DFT (r2SCAN) run on Ti6NO (R-3) finished: volume = 14 Å³ per atom
rev-vdW-DF2 run on SnSi2C2 (R3m, No. 160) finished: formation energy = 0.3 eV per atom
HSE06+D3(BJ) run on C18H10Cl2 (P-1, No. 2), pressurized to 6 GPa (remark: doubtful: the cell isn't fully relaxed) finished: lowest optical phonon at the zone centre (negative if imaginary) = 34.59 cm⁻¹
MS-B86bl run on Al4Ga2AsSb5 (Pmm2, No. 25) finished: hole mass (harmonic mean over directions) = 0.152 m_e
DFT (r2SCAN) run on HgZn5S5Se (P3m1), -2.4% uniaxial strain along [0001] finished: volume = 21 Å³ per atom
PET-MAD-S 1.6 (machine-learned potential) run on BiCuAg (I4/mmm, No. 139), [100] axis strained uniaxially by +1.2% finished: energy relative to the unstrained cell = 0.613 meV/atom, uniaxial stress, positive in tension = 0.805 GPa
MS-PBEl run on Ga2CuIr2CrTi2 (P-4m2, No. 115) finished: magnetic moment = 0.2 μB per atom
PET-OMat-S (machine-learned potential) run on TiNbC (P3m1), P3m1 order with 25% unlike pairs finished: formation energy = -0.6 eV per atom